shorted FeCAP made of (001)-oriented Pca21 Hf₀.₅Zr₀.₅O₂ and Mo(110) electrodes, 8 cation planes thick, ordered alloy, bcc Mo strained to fit the film, single domain, polarization counted from cubic fluorite, with Ge in place of all the outermost cations at its top interface, polarized toward the top interface, at the interface that the polarization points away from by r2SCAN+rVV10 (remark: not checked against measurements; an interface reacted) -> distance from the film's outermost cations to the electrode's first plane 2.77 Å, buckling of the electrode's first plane 0.28 Å, Bader charge of the nearer half of the electrode 2.97 e/nm², mean Bader charge of the film's outermost O -1.25 e, greatest height of the film's O beyond its outermost cations 1.47 Å
polar tetragonal (P4mm) BaTiO₃(001) slab between the (001) faces of two short-circuited platinum electrodes, 17 cation planes thick, ending in BaO, fcc Pt strained to fit the film, abrupt single-domain model, with Sr in place of all the outermost cations at its top interface, polarized toward the top interface, at the interface that the polarization points toward by r2SCAN+rVV10 (remark: not checked against measurements) -> distance from the film's outermost cations to the electrode's first plane 2.91 Å, buckling of the electrode's first plane 0.12 Å, Bader charge of the nearer half of the electrode -1.63 e/nm², mean Bader charge of the film's outermost O -1.21 e, greatest height of the film's O beyond its outermost cations 0.06 Å
polar tetragonal (P4mm) PbTiO₃(001) slab between the (001) faces of two short-circuited rhodium electrodes, 16 cation planes thick, ending in TiO2 below and PbO above, fcc Rh strained to fit the film, abrupt single-domain model, polarized away from the top interface, at the interface that the polarization points toward by r2SCAN+rVV10 (remark: not checked against measurements) -> distance from the film's outermost cations to the electrode's first plane 1.91 Å, buckling of the electrode's first plane 0.01 Å, Bader charge of the nearer half of the electrode -0.31 e/nm², mean Bader charge of the film's outermost O -1.18 e, greatest height of the film's O beyond its outermost cations -0.20 Å
shorted capacitor of tetragonal (P42/nmc) HfO2 (100) between O-ended IrO2(100) electrodes, 8 cation planes thick, clamped to the polar phase's lattice, pseudocubic indices, fourfold axis in the plane along the polar phase's long axis, rutile IrO2 strained to fit the film, abrupt single-domain model, at the narrower of its two interfaces by r2SCAN+rVV10 (remark: not checked against measurements; the electrode is strained by up to 5.1%; the film didn't stay uniform, so its phase and any polarization are only the starting ones; an electrode reconstructed; the film reconstructed here) -> distance from the film's outermost cations to the electrode's first plane 1.58 Å, buckling of the electrode's first plane 0.78 Å, Bader charge of the nearer half of the electrode -1.42 e/nm², mean Bader charge of the film's outermost O -1.11 e, greatest height of the film's O beyond its outermost cations 1.54 Å
shorted metal-ferroelectric-metal structure of Pca2_1 Hf₀.₅Zr₀.₅O₂(001) with Ta-terminated TaN(111) as top and bottom electrodes, 8 cation planes thick, ordered alloy, rock-salt TaN strained to fit the film, abrupt single-domain model, polarization counted from cubic fluorite, with 1 O removed for each outermost cation at its top interface, polarized away from the top interface, at the interface that the polarization points away from by r2SCAN+rVV10 (remark: not checked against measurements) -> distance from the film's outermost cations to the electrode's first plane 2.68 Å, buckling of the electrode's first plane 0.14 Å, Bader charge of the nearer half of the electrode -3.11 e/nm²
shorted metal-ferroelectric-metal structure of Pca2_1 Hf₀.₅Zr₀.₅O₂(001) with Ti-terminated TiN(111) as top and bottom electrodes, 8 cation planes thick, ordered alloy, rock-salt TiN strained to fit the film, abrupt single-domain model, polarization counted from cubic fluorite, with Y in place of all the outermost cations and 1/2 O removed for each outermost cation at its top interface, polarized away from the top interface, at the interface that the polarization points toward by r2SCAN+rVV10 (remark: not checked against measurements; the film became distorted at an interface; the film reconstructed here) -> distance from the film's outermost cations to the electrode's first plane 2.65 Å, buckling of the electrode's first plane 0.17 Å, Bader charge of the nearer half of the electrode 5.91 e/nm², mean Bader charge of the film's outermost O -1.42 e, greatest height of the film's O beyond its outermost cations 1.56 Å